When TiAg (P4/mmm) is calculated with DFT-HSE06, the calculated E_gap is 0.00 eV.
We ran DSH on CdClI (C2/m) and found that its calculated E_gap is 4.37 eV.
When BaSiS3 (C2/m) (in the unit cell of BaSiSe3) is calculated with DFT-HSE06, the calculated E_gap is 3.95 eV.
Measurements on unstrained TiRu (B2, Pm-3m) find a band gap of 0 eV (a metal, no gap). When B2 TiRu (uniaxial strain ε = -1% along [111]) is calculated with DFT-r2SCAN, the calculated E_gap is 0.00 eV.
When C12H28NiP2Se4 (P2_1/c) (pressure: 4.5 GPa) is calculated with DFT-HSE06, the calculated E_gap is 2.95 eV.
When Mo2Co5NiAl4 (I4/mmm) is calculated with HSE12s, the calculated E_gap is 0.00 eV.
We ran DFT-HSE06 on W2Zr2S5Se3 (P3m1) and found that its calculated E_gap is 0.00 eV.
When β-Zn2V2O7 (C2/m) (-3% biaxial strain in the (001) plane) is calculated with DFT-HSE06, the calculated E_gap is 3.77 eV.
When CsH5P2O8 (P-1) (under biaxial strain of +3% in the (100) plane) is calculated with PBEsol0, the calculated E_gap is 8.25 eV.
Measurements on unstrained Co (phase not stated) find a band gap of 0 eV (a metal, no gap). We ran DFT-HSE06 on ε-Co (P4_132) (under biaxial strain of -4.5% in the (110) plane) and found that its calculated E_gap is 0.00 eV.
When Mg2Zn3Se3Te2 (R3m) (pressure: 1 GPa) is calculated with GW (G0W0 from r2SCAN), the calculated E_gap is 1.87 eV.
We ran HSEsol on Y3Pd2In3 (P-62m) and found that its calculated E_gap is 0.00 eV.
When SrCd2N2 (P-3m1) is calculated with DFT-HSE06, the calculated E_gap is 0.47 eV.
When Bi12ZrO20 (I23) is calculated with DFT-HSE06, the calculated E_gap is 3.48 eV.
We ran DFT-PBEsol on Sn3Se2Te4 (P-6m2) (in the unit cell of Mo3Se2Te4) and found that its calculated E_gap is 0.00 eV.
When FePd2PtNi4 (Pmmm) is calculated with HISS, the calculated E_gap is 0.00 eV.
We ran optPBE-vdW on Ge5Si7C4 (Pm) and found that its calculated E_gap is 0.00 eV.
When ScSbTe3 (Cmc2_1) is calculated with DFT (LDA), the calculated E_gap is 0.64 eV.
We ran GW (G0W0 from PBEsol) on Mg8SSe7 (P3m1) (-1.5% biaxial strain in the (0001) plane) and found that its calculated E_gap is 4.06 eV.
When Zn4Pd6SnPb (C2/m) (in the unit cell of Mg4Pd6SnPb) is calculated with DFT-HSE06, the calculated E_gap is 0.00 eV.
When CaPdMn (Imma) is calculated with DFT-PBEsol (remark: not the ground state), the calculated E_gap is 0.00 eV.
We ran DFT-HSE06 on BaCoSeSO8 (Cm) (up-up-down spin configuration) and found that its calculated E_gap is 4.09 eV.
We ran HISS on Nb4W2RuCu (R-3m) and found that its calculated E_gap is 0.00 eV.
We ran rev-vdW-DF2 on C13H16Ru (P-1) (remark: doubtful: the cell isn't fully relaxed) and found that its calculated E_gap is 3.16 eV.
We ran DFT-HSE06 on Cu3Bi (Pmmn) and found that its calculated E_gap is 0.00 eV.
When Ru2As2TeSe (P-1) is calculated with TASK, the calculated E_gap is 1.05 eV.
When In2GeTe4 (I-4m2) (in the unit cell of Bi2GeTe4) is calculated with DFT (LDA), the calculated E_gap is 0.00 eV.
When C2F4 (P2_1/c) (pressure: 4 GPa) is calculated with r2SCAN+D3(BJ), the calculated E_gap is 5.64 eV.
When Hg2SnS2Te (I4/mmm) is calculated with DFT-PBEsol, the calculated E_gap is 0.00 eV.
We ran DFT-HSE06 on Ag5Al2 (I4/mmm) (at 7.5 GPa) and found that its calculated E_gap is 0.00 eV.
When Mn2GeCl6 (C2/m) (in the unit cell of Mn2GeBr6) is calculated with DFT-HSE06, the calculated E_gap is 4.25 eV.
When HfNi2Ru4Zn (Amm2) (under biaxial strain of -1.5% in the (001) plane) is calculated with DFT-r2SCAN, the calculated E_gap is 0.00 eV.